With PET-MAD-S 1.6 (machine-learned potential), we obtain for ScYCSe [No. 186] (remark: without LO-TO splitting) a highest Γ-point phonon frequency of 556 cm-1.
Calculations on AuPS₂ [No. 6] (+2% biaxial strain in the (100) plane) with r2SCAN+D3(BJ) yield a cell volume per atom of 22 Å³ per atom.
With DFT (PBEsol), we obtain for Pb₂AsI [No. 166] a density of states within about 0.2 eV of the Fermi energy of 0.067 states/eV per atom, a Voigt–Reuss–Hill shear modulus of 19.93 GPa, an aggregate Young's modulus Y (VRH) of 51.04 GPa, an elastic stiffness coefficient c11 of 66.70 GPa, an elastic stiffness coefficient c12 of 22.50 GPa and an elastic stiffness coefficient c13 of 28.66 GPa.
With DFT (PBEsol), we obtain for Zn2AsBr [I-42d] an elastic stiffness coefficient c13 of 34.93 GPa, an elastic stiffness coefficient c33 of 66.18 GPa, an elastic stiffness coefficient c44 of 21.51 GPa, a Voigt-Reuss-Hill Poisson ratio ν_VRH of 0.328, a polycrystalline longitudinal elastic wave velocity v_l of 3.656 km/s and a transverse sound velocity v_t of the polycrystalline aggregate of 1.848 km/s.
With r2SCAN meta-GGA, we obtain for In6NP2As3 [P3m1] (-1% biaxial strain in the (0001) plane) an a-axis length of 4.106 Å, a c-axis length of 20.50 Å, a density of 5.490 g/cm3, a mean distance to the closest neighbouring atom of 2.479 Å, a minimum first-shell distance around In of 2.166 Å and a maximum first-shell In–neighbour separation r_max of 2.631 Å.
Calculations on AlZn₂CuTe₄ [No. 121] with r2SCAN meta-GGA yield a conduction-band effective mass of 0.13 mₑ.
Calculations on In5PSb4 [I-4] with DFT (PBEsol) yield an elastic stiffness coefficient c44 of 29.26 GPa, a Voigt-Reuss-Hill Poisson ratio ν_VRH of 0.293, a Vickers hardness (empirical model) of 3.363 GPa, a polycrystalline longitudinal elastic wave velocity v_l of 3.697 km/s, a transverse sound velocity v_t of the polycrystalline aggregate of 1.999 km/s and a Debye temperature (elastic) of 208.1 K.
With BLYP, we obtain for GaCuIrMg [No. 216] (remark: without LO-TO splitting) a highest Γ-point phonon frequency of 296 cm-1.